harmonic transition-state theory on RPBE//rev-vdW-DF2 gives the reaction Ta((CH3)3CN)(HN(CH3)2)(NH2)* → Ta((CH3)3CN)(NH2)* + HN(CH3)2* on N-terminated ε-TaN(10-11) (remark: the saddle is mainly another motion than the bond's breaking) a log10 of the forward rate constant in s⁻¹ at 200 °C of 1.8, a log10 of the forward rate constant in s⁻¹ at 300 °C of 4.0, a log10 of the forward rate constant in s⁻¹ at 400 °C of 5.5 and a log10 of the backward rate constant in site⁻¹ s⁻¹ at 300 °C and unit coverages of -2.2.

HISS predicts that an O vacancy in amorphous In-Sb oxide (In:Sb = 5:1) (mean over sites) (remark: a learned potential made the glass; not checked against measurements; some of its traps are shallow in r2SCAN, and may ionise in a larger cell; leaves out sites that trap nothing; at some sites another trap is over 1 eV lower) has a (+2/0) defect level below the bottom of the conduction band of -0.07 eV, a +2/0 defect level depth below the conduction band edge (positive = below E_C), after any hop to a lower-energy site in each charge state of -0.28 eV and an E_C − ε(+2/0), both charge states at one site of 0.09 eV.

LC-ωPBE-D3(BJ)/SMD//B3LYP-D4 with no outer waters gives the reaction of aqueous MoO(OH)3(H2O) with H3PO4 to form MoO(H2PO4)(OH)2(H2O)2 (ligand, in any protonation state: phosphate) (remark: not checked against measurements, and ωB97M-V/SMD's mean absolute error on binding constants is 9.3 log units) a log K_eq at 25 °C of 5.5.

r²SCAN ΔSCF on HSE06 geometries gives a Si atom (bonded to 1 H at 1.47 Å, 2 Si at 2.34 to 2.35 Å and 1 Ge at 2.39 Å; bonded to the added H; 1.5 Å into the Si0.75Ge0.25 from the Si0.75Ge0.25/SiO2 interface at the channel's upper face) at a Si vacancy with added 4 H (charge 0; 3.0 Å into the Si0.75Ge0.25 from the Si0.75Ge0.25/SiO2 interface at the channel's upper face) in a stack of HfO2/SiO2/strained-Si0.75Ge0.25(001) stack (Si in-plane lattice parameter) (remark: atoms' shifts narrowly missed their lab check; one small model of the interface; the alloy is an ordered stand-in; the frozen core made Si's shifts 12% too large in test molecules) a Si 2p core-level shift (CLS) from the mean binding energy inside the Si0.75Ge0.25 in the absence of the defect of -0.13 eV.

DD-PBE0 on HSE06 geometries predicts that the (Y_Al + O_i) complex in corundum (Al2O3) (charge +2, spin 1, about C1 symmetry, nucleus: O with 3 Al at 1.88 to 2.00 Å and 1 O at 2.16 Å, with the most spin) has a ¹⁷O isotropic hyperfine coupling constant of -28.9 MHz, a ¹⁷O dipolar hyperfine coupling T (A∥ = a_iso + 2T) of -57.3 MHz, a C_Q(¹⁷O) of -11.9 MHz and a net unpaired spin inside the atomic Voronoi polyhedron of 0.710 electrons.

r²SCAN predicts that Pd lattice diffusion in face-centred cubic Rh (remark: this method missed its lab check) has a ΔE_sub of Pd relative to the most stable Pd state there of 0.00 eV and an energy of the Pd–vacancy pair on the Rh lattice sites above the Pd ground-state configuration there of 1.71 eV.

HSE06 ΔSCF on r²SCAN geometries gives the (Cl_Te + In_Cd) complex in sphalerite-type CdTe (charge 0, atom: Cd with 1 Cl at 2.75 Å and 3 Te at 2.80 to 2.82 Å, 2.8 Å from the defect) (remark: such values missed their lab check, which had only other elements) a Cd 3d binding energy shift with respect to the pristine bulk of 0.31 eV.

r²SCAN predicts that Ta interstitial migration in WC (P-6m2, no. 187) (remark: not checked against measurements) has an energy of the true interstitial relative to the lowest-energy configuration, in which it occupies a host site of 1.00 eV.

r²SCAN with a full core hole gives an O atom (of a hydroxyl; neighbours Zn at 2.10 Å (which has 4 O), In at 2.16 Å (6 O), In at 2.25 Å (6 O); H at 0.989 Å; 0.99 Å from the defect) at interstitial H (charge +1; as a hydroxyl; nearest metals Zn at 2.4 Å, Zn at 2.5 Å, Ga at 2.6 Å, In at 2.7 Å and In at 2.8 Å) in amorphous In-Ga-Zn-O (In:Ga:Zn = 4:2:3) (convolved with a 1 eV broadening function, energies calibrated on the observed peak of ZnO) (remark: not checked against measurements; a learned potential made the glass) an O K-edge peak absorption cross section (single peak) of 1.22 Mb.

HSE06 ΔSCF on r²SCAN geometries gives an O atom (neighbours Zn at 1.96 Å (which has 4 O), Zn at 1.96 Å (4 O), Zn at 2.00 Å (4 O), Zn at 2.08 Å (5 O)) in amorphous oxide of In and Zn in the atomic ratio 1:5 (quenched structure 5, no defects) (remark: not checked against measurements; a learned potential made the glass) an O 1s core-level binding energy shift relative to the O average in the defect-free film of -0.14 eV.

HSE predicts that near-interface O interstitial in HfO2/Si(001) (0.9 Å inside the Si at interface 2, the lower (001) face against HfO2, bonds to 2 Si in the 0 charge state and to 2 Si in the -2 charge state) (remark: one site in one model; one charge is only metastable; the defect moves or rebonds away from this site; this method missed its lab check; includes rebonding) has a 1D configuration coordinate offset ΔQ, charge states 0/-2 of 7.4 amu^½ Å.

HISS gives the (Al_Ge + Al_Ge) complex in Ge-I (spin state with total moment 1 μB for defect charge -1 and 0 μB for defect charge -2) (remark: the pair isn't bound at some charges; such values missed their lab check) a vertical emission energy for radiative electron capture at charge state -1 of 0.34 eV, an optical ionization energy (vertical) for electron detrapping from charge -2 of 0.75 eV, a vertical transition energy for radiative hole capture, initial charge state -2 of 0.32 eV and a vertical excitation energy from the VBM to the defect level, initial charge state -1 of 0.72 eV.

r²SCAN-D4//ωB97X-D3(BJ) gives the reactant complex of the gas-phase protolysis Sn(OH)Cl + H2O → Sn(OH)2 + HCl (singlet) (remark: not checked against measurements) an enthalpy change from the free reactants at 298 K of -56.7 kJ/mol.

TASK on r²SCAN geometries gives MgZnO2 (Pmc21) with Ce on 12.5% of the Mg sites (2.6×10²¹ cm⁻³) (ordered alloy, periodic array of neutral dopants, at the undoped r2SCAN lattice, no spin-orbit coupling) (remark: not checked against measurements) a spectral weight of the band crossing E_F after unfolding of 69 %, a cerium admixture in the band at the Fermi energy of 30 % and a pre-doping band weight on the replaced atom at E_F of 0.8 %.

ωB97X-D3(BJ) predicts that the gas-phase proton-transfer reaction Ta(CH3)2(NH2)Cl2 + NH3 → Ta(CH3)(NH2)2Cl2 + CH4 has an entropy of activation at 298 K and 1 bar (singlet pathway, from separated reactants) of -168.0 J/(mol K) and a zero-point vibrational energy contribution to the enthalpy of activation from separated reactants along the singlet path of 2.4 kJ/mol.

binary-encounter-Bethe (BEB) theory on Hartree-Fock orbitals with an ωB97M-V threshold gives gaseous Cu(Me-amd)2 (name: bis(N,N'-dimethylacetamidinato)copper) (remark: not checked against measurements) a ⟨σ_ion v⟩ for Maxwellian electrons at kT_e = 2 eV of 1.3e-15 m³/s, a ⟨σ_ion v⟩ for Maxwellian electrons at kT_e = 3 eV of 7.6e-15 m³/s, a ⟨σ_ion v⟩ for Maxwellian electrons at kT_e = 5 eV of 4.2e-14 m³/s and a ⟨σ_ion v⟩ for Maxwellian electrons at kT_e = 10 eV of 2.1e-13 m³/s.

HSE06 on r²SCAN+rVV10 geometries predicts that HfO2 (polar orthorhombic Pca2₁) doped with Be on 3.12% of the cation sublattice and charge-balanced by vacancies on 1.56% of O sites (ε = 0% (biaxial), (001) film, Hf31BeO63 SQS supercell, uniform P reversal, spacer and polar layers trading places) (remark: not checked against measurements) has a ferroelectric switching barrier of 44.9 meV per formula unit.

HSE06 on r²SCAN geometries predicts that a Zn atom (bonded to 5 O; 3.80 Å from the defect) at interstitial H (charge +1; as a hydroxyl; nearest metals Zn at 2.5 Å, Ga at 2.5 Å, Ga at 2.6 Å, Zn at 2.6 Å and Ga at 2.7 Å) in amorphous In-Ga-Zn oxide (In:Ga:Zn = 1:4:1) (remark: such values missed their lab check; a learned potential made the glass; the sign means little, as η is near 1) has a ⁶⁷Zn quadrupolar coupling constant C_Q of 10.9 MHz.

r²SCAN gives an O atom (bonded to 1 In and 2 Ga; 3.87 Å from the defect) at interstitial H (charge -1; as a hydroxyl; nearest metals Ga at 2.3 Å, Ga at 2.4 Å, Ga at 2.6 Å, Ga at 3.0 Å and In at 3.3 Å) in amorphous In-Ga oxide (In:Ga = 1:2) (remark: not checked against measurements; a learned potential made the glass; metals trap two of the electrons, and in HSE06 such forms are almost never as stable as charge +1; without the cell's charged background, about 0.2 eV higher per unit of positive charge; with the core hole its sign may differ) an initial-state O 1s binding energy relative to the average for oxygen in the defect-free film of 0.20 eV and an initial-state chemical shift of the O 1s XPS binding energy from the same atom's defect-free value of 0.03 eV.

r²SCAN predicts that the Cr_B defect in cubic BAs (F-43m, no. 216) (spin state with total moment 3 μB for defect charge 0 and 4 μB for defect charge -1) (remark: this method missed its lab check) has a (0/-1) defect level above the top of the valence band of 1.04 eV and a (0/-1) defect level below the bottom of the conduction band of 0.34 eV.

HSE predicts that an N vacancy with added H and F near the interface of Si3N4 on the polar faces of GaN (1.2 Å into amorphous Si3N4 from interface 1 (Ga face, (0001), of GaN)) (remark: one site in one model; this method missed its lab check) has an isotropic part of the 69Ga hyperfine tensor at the atom with the largest spin, charge state 0 of 2006.8 MHz.

r²SCAN predicts that the Mo_i defect in Al8SbAs7 (F-43m, no. 216) (chemically ordered alloy) (remark: the spin is unsure; a lower state may be missing) has a number of unpaired electrons in the +2 charge state of 2, a number of unpaired electrons in the +1 charge state of 1, a number of unpaired electrons in the 0 charge state of 0.0, a μ_Mo in the PAW sphere at defect charge state q = +2 of 1.41 μ_B and a μ_Mo in the PAW sphere at defect charge state q = +1 of 0.70 μ_B.

HSE06-D3//r²SCAN+rVV10 predicts that WF6 adsorbed on fluorinated MgO(111), with 13.1 bridging F per nm² (coverage 1.09 per nm², intact) (remark: not checked against measurements) has an E_ads (negative for stable adsorption) of -0.41 eV.

rev-vdW-DF2 predicts that the reaction Ir(EtCp)(chd)* → Ir(cyclo[CH2CHCHCHCHCH])(EtCp)* + H* on Ir(211) precovered with 7.7 CO per nm² (1.82 nm² cell, chd: 1,3-cyclohexadiene) (remark: this method missed its lab check on clean surfaces' barriers; an adsorbate's ring lies on the surface, and has nearly left its metal) has an activation energy from the adsorbed reactant of 0.44 eV.

G0W0@ωB97X-D3(BJ)//ωB97X-D3(BJ) predicts that gaseous ReOBr (name: bromooxorhenium) (remark: not checked against measurements) has a binding energy of occupied level 1, counted from the highest, with levels of like energy grouped of 8.3 eV, a binding energy of occupied level 2, counted from the highest, with levels of like energy grouped of 9.1 eV, a binding energy of occupied level 3, counted from the highest, with levels of like energy grouped of 9.4 eV, a binding energy of occupied level 4, counted from the highest, with levels of like energy grouped of 9.7 eV, a binding energy of occupied level 5, counted from the highest, with levels of like energy grouped of 11.6 eV and a binding energy of occupied level 6, counted from the highest, with levels of like energy grouped of 11.6 eV.

r²SCAN+rVV10 + transition-state theory with a kT/h prefactor gives a C dangling bond (backed by three C) near the interface of SiO2 on diamond(111) (0.7 Å into the diamond from interface 1, total charge 0, reaction: C• + H2O → C-OH + H) (remark: one path at one site in one model; an end point may not be fully relaxed; not checked against measurements) a log10(k_forward [s⁻¹]), ZPE included, at 125 °C of -24.0, a log10(k_forward [s⁻¹]), ZPE included, at 400 °C of -8.7, a base-10 logarithm of the reverse rate constant (s⁻¹) including zero-point energy at 125 °C of 4.7 and a base-10 logarithm of the reverse rate constant (s⁻¹) including zero-point energy at 400 °C of 8.3.

GGA-PBEsol gives the band of the O-H stretch of hydrogen-bonded OH bonded to Hf and Si (one mode per cell) at the reacting site after the step Ge-O-H* + HfCl4 → Ge-O-HfCl3* + HCl (earlier: GeCl4 binds at O-H and loses Cl as HCl, then H2O replaces the grafted group's Cl with OH, releasing HCl (three times)) on α-cristobalite SiO2(101) slab bearing 4.9 single silanols (≡Si-OH) per square nanometer of surface (simulation cell of 1.6 nm²) (remark: the product may have lower forms) a ⟨d⟩ of the stretching bonds of 1.012 Å.

r²SCAN gives an O atom (bonded to 2 In and 2 Zn; 2.55 Å from the defect) (the higher in coupling of 2 such) at an O vacancy with one H 3.0 Å away (charge -1; as H on metal; the missing O was bonded to 1 Ga and 2 Zn; the metals nearest to the vacant site are Ga at 1.6 Å, Zn at 1.7 Å, Zn at 2.0 Å, Zn at 3.0 Å and Zn at 3.2 Å) in amorphous In-Ga-Zn oxide (In:Ga:Zn = 5:1:3) (remark: such values missed their lab check; a learned potential made the glass; it may ionize in a larger cell; metals trap two of the electrons, and in HSE06 such forms are almost never as stable as charge +1) a ¹⁷O quadrupolar coupling constant C_Q of 2.56 MHz and an EFG asymmetry parameter η of 0.53.

HSE06 ΔSCF on r²SCAN geometries gives the (Cl_Se + Li_Zn) complex in zinc-blende ZnSe (F-43m, no. 216) (charge 0, atom: Cl with 1 Li at 2.46 Å and 3 Zn at 2.57 to 2.58 Å, part of the defect) (remark: such values missed their lab check, which had only other elements) a Cl 2p BE shift referenced to the chlorine-on-selenium defect with charge +1 of -0.28 eV.

r²SCAN+rVV10//rev-vdW-DF2 gives SiH3CH3(ads) on Si-terminated t-WSi2(112) (Cl precoverage = 8.0 nm⁻²) (A = 1.24 nm²) (remark: the same calculation in rev-vdW-DF2 missed its lab check on clean surfaces; the surface itself rearranges; the layer rearranges into a lower form than its reference; may include a further rebuilding of the surface) an adsorption energy (negative values indicate binding) of -0.27 eV and a change in E_ads with respect to the pristine surface (positive = less strongly bound) of 0.05 eV.

rev-vdW-DF2//r²SCAN+rVV10 gives the reaction F(g) → F(surface) on copper (100) surface, bare before adsorption, with 3.9 × 10¹⁴ F atoms/cm² adsorbed (cell area 1.01 nm²) (remark: r2SCAN+rVV10 missed its lab check) a mean reaction energy between zero coverage and this coverage of -4.14 eV.

r²SCAN+rVV10//rev-vdW-DF2 predicts that the reaction MoO2Cl2* + B* → MoO2Cl* + BCl* on Mo(321) precovered with 16.2 B per nm² (1.11 nm² cell) (remark: the same calculation in rev-vdW-DF2 missed its lab check on clean surfaces' barriers; the barrier may be far too high, as the path may not begin at the reactant's lowest pose; the surface itself rearranges; the layer rearranges into a higher form than its reference, and a lower one may exist; the search may have missed a lower arrangement of the layer; the clean surface's value is doubtful) has a ΔE_TS relative to the clean surface (gas-phase reference for both) of 3.67 eV.